DFT results

[r2SCAN+rVV10] 2H-WSe2 (P63/mmc), (0001) surface: ionization potential = 5.22 eV [expt.: ionisation energy = 5.3 eV ((0001) face, photoemission)]
[RPBE] ReGe₂ (#12), (201̄) facet: adsorption energy of CO by RPBE = -1.26 eV, adsorption energy of COOH by RPBE = -0.47 eV, adsorption energy of CO less that of COOH by RPBE = -0.80 eV
[r2SCAN] Sr₃Rh₄Sn₄ (#217), (110) facet: work function = 2.75 eV
[r2SCAN+rVV10] CaCrTeO₆ (#163): volume = 12.4 Å³ per atom